Simulation summary

amorphous In-Ga oxide (In:Ga = 1:5), O atom (neighbours Ga at 1.86 Å (which has 4 O), Ga at 1.93 Å (5 O), In at 2.06 Å (5 O); 3.76 Å from the defect) at an O vacancy (charge 0; the missing O was bonded to 3 Ga; nearest metals Ga at 1.5 Å, Ga at 1.6 Å, Ga at 2.3 Å, In at 3.5 Å and Ga at 3.7 Å) by HSE06 on r2SCAN geometries (remark: such values missed their lab check; a learned potential made the glass) -> ¹⁷O QCC (C_Q) 5.31 MHz, quadrupole asymmetry parameter η 0.17
amorphous In-Ga-Zn-O (In:Ga:Zn = 1:3:6), O atom (bonded to 1 Ga and 2 Zn; 2.64 Å from the defect) at interstitial H (charge -1; as a hydroxyl; nearest metals Zn at 2.4 Å, Ga at 2.4 Å, Zn at 2.5 Å, Zn at 2.6 Å and Ga at 2.6 Å) by HSE06 on r2SCAN geometries (remark: such values missed their lab check; a learned potential made the glass; metals trap two of the electrons, and in HSE06 such forms are almost never as stable as charge +1; includes a lasting rearrangement of the glass; the sign means little, as η is near 1) -> ¹⁷O QCC (C_Q) -3.55 MHz